According to RPBE ΔSCF on r2SCAN+rVV10 geometries, a surface Ru atom (bonded to 2 H and 9 Ru; level with the adsorbate-free surface's top heavy atom; one of 2 alike) beside reacted Mo(NMe2)4 (turned into C8H25MoN4 (with H from the slab, on Ru)) on Ru(0001), with a full layer of H in fcc hollows (coverage 0.99 per nm²) (remark: its lab check passed, but had no case like this; other products may be lower) has a Ru 3d5/2 BE (vs. E_F, one-point calibration to experiment) of 279.69 eV and a Ru 3d5/2 chemical shift referenced to the substrate's own Ru 3d5/2 line of -0.31 eV.